RPBE gives Pt at the Σ5 (310)[001] symmetric tilt grain boundary in bcc Mo (one solute atom per 0.78 nm²) (remark: only its sign in r2SCAN was checked against measurements) a free-surface minus interface segregation energy per solute atom (Rice-Wang, negative = embrittling), with the most stable site on either fracture surface of -0.86 eV.
RPBE gives Mn in fcc Cu at the Σ = 11 symmetric tilt boundary, GB plane (113), rotation axis [1$\bar{1}$0] (0.85 nm² per solute atom) (remark: only its sign in r2SCAN was checked against measurements) a free-surface minus interface segregation energy per solute atom (Rice-Wang, negative = embrittling), with the most stable site on either fracture surface of 0.20 eV.